DFT (PBEsol) gives Y4Al3Zn3 in Amm2 a ΔE$_f$ of -0.43 eV atom⁻¹.
r2SCAN+D4 predicts that a sheet of InGaSe2 in Pmma (1 layer) (remark: doubtful: it includes the strain energy of another functional's geometry) has a ΔE$_f$ of -0.61 eV atom⁻¹.
r2SCAN meta-GGA gives Pd$_4$CoNi$_3$Ge$_4$ in I-42m, no. 121 a ΔE$_f$ of -0.41 eV atom⁻¹.
MACE-MPA-0 (machine-learned potential) predicts that LuScMn$_3$FeC$_4$ in C2, no. 5 has a ΔE$_f$ of -0.36 eV atom⁻¹.
BLYP predicts that NbV2W9 in Immm (remark: doubtful: it includes the strain energy of another functional's geometry) has a ΔE$_f$ of -0.05 eV atom⁻¹.
DFT-LDA gives Sn$_2$PtS$_6$ in C2/m, no. 12 (remark: doubtful: it includes the strain energy of another functional's geometry) a ΔE$_f$ of -0.54 eV atom⁻¹.
SG4 gives Pd$_3$Te$_4$ in C2/m, no. 12 (remark: doubtful: it includes the strain energy of another functional's geometry) a ΔE$_f$ of -0.37 eV atom⁻¹.
WC gives MgSc$_4$PtCu$_2$ in R-3m, no. 166 (remark: doubtful: it includes the strain energy of another functional's geometry) a ΔE$_f$ of -0.45 eV atom⁻¹.
HSE06 hybrid DFT gives PdAuIn$_2$ in P-3m1, no. 164 (remark: doubtful: it includes the strain energy of another functional's geometry) a ΔE$_f$ of -0.44 eV atom⁻¹.
PET-OMat-S (machine-learned potential) predicts that In$_5$PAs$_2$Sb$_2$ in I-4m2, no. 119 has a ΔE$_f$ of -0.16 eV atom⁻¹.
HSE06 hybrid DFT predicts that Sr$_8$S$_2$Te$_5$Se in Immm, no. 71 has a ΔE$_f$ of -2.02 eV atom⁻¹.
r2SCAN meta-GGA predicts that AlGa$_4$N$_3$As$_2$ in P1, no. 1 has a ΔE$_f$ of -0.45 eV atom⁻¹.